DFT results

(0001)-cut slab of B4 (wurtzite, P63mc) GaN with 7 cationic layers and vacuum on both sides, bare / r2SCAN+rVV10 (remark: not checked against measurements; unsure, as the film's gap is nearly or fully closed in r2SCAN+rVV10; includes the effect of the field from its faces' net charge) / slab energy in excess of the bulk crystal divided by the total area of both surfaces: 3.533 J m-2 / E_rel (ref. bulk WZ, P63mc): 553.4 meV per cation
freestanding (011)-oriented ZrO₂ thin film 10 cation layers thick, cut from the ferroelectric orthorhombic Pca2_1 phase, polar axis c, bare, faces named by its polarization as cut / LDA on r2SCAN+rVV10 geometries (remark: not checked against measurements; the film left that phase as it relaxed, and what it became depends on the search) / slab energy in excess of the bulk crystal divided by the total area of both surfaces: 1.490 J m-2 / E_rel (reference: bulk monoclinic P21/c): 392.0 meV per cation / electron potential energy in vacuum outside the positive polar surface minus that outside the negative one: 0.00 eV
freestanding (100)-oriented Hf₀.₅Zr₀.₅O₂ thin film 4 cation layers thick, cut from the ferroelectric orthorhombic Pca2_1 phase, polar axis c, Hf and Zr in alternate planes, in-plane lattice relaxed, with areas as cut, bare, faces named by its polarization as cut / PBEsol on r2SCAN+rVV10 geometries (remark: not checked against measurements; the film left that phase as it relaxed, and what it became depends on the search) / slab energy in excess of the bulk crystal divided by the total area of both surfaces: 1.013 J m-2 / E_rel (reference: bulk monoclinic P21/c): 458.3 meV per cation / electron potential energy in vacuum outside the positive polar surface minus that outside the negative one: 0.01 eV
freestanding (101)-oriented HfO₂ thin film 16 cation layers thick, cut from the ferroelectric orthorhombic Pca2_1 phase, polar axis c, bare, faces named by its polarization as cut / LDA on r2SCAN+rVV10 geometries (remark: not checked against measurements; the film left that phase as it relaxed, and what it became depends on the search; the phase may yet survive in DFT; a lower form may have been missed) / slab energy in excess of the bulk crystal divided by the total area of both surfaces: 2.326 J m-2 / E_rel (reference: bulk monoclinic P21/c): 378.8 meV per cation / electron potential energy in vacuum outside the positive polar surface minus that outside the negative one: -0.24 eV